First-principles data

Task: estimate the r2SCAN+rVV10 result for HCl-covered Ge(110):H (one H atop each top-layer Ge atom, 0.7 adsorbed HCl per nm²) (lateral cell area of 1.36 nm²) (remark: a rebuilt layer, which a real surface needn't reach; this method missed its lab check on level shifts).
Answer: vacuum level shift relative to the unmodified surface, referenced to the electrostatic potential deep in the slab 0.26 eV

Q: What does r2SCAN+rVV10 give for initially bare bixbyite Y2O3(111), after adsorbing 0.5 HBr per nm² (1.94 nm² cell)?
A: The vacuum level shift relative to the unmodified surface, referenced to the electrostatic potential deep in the slab is 0.10 eV.